B2 RhAl (Pm-3m, cubic), Al 2p3/2 core level; hybrid DFT (HSE06); binding energy from the Fermi level: 73.32 eV
2H-SiC (P63mc, hexagonal); DFT (r2SCAN); largest longitudinal e: 0.33 C/m²; largest longitudinal d: 0.6 pC/N; largest shear d: 0.7 pC/N; size of hydrostatic d: 0.1 pC/N; largest longitudinal g: 6.4 mV m/N; largest thickness coupling k2: 0.2 %
ordered GeSe0.5S0.5 (R3m, rhombohedral); r2SCAN+rVV10; percent change of axes for 1 percent of volume (a): -0.07; percent change of axes for 1 percent of volume (c): 1.14
YNi4B (P6/mmm); DFT (r2SCAN); plasma energy (a): 2.8 eV; plasma energy (c): 4.8 eV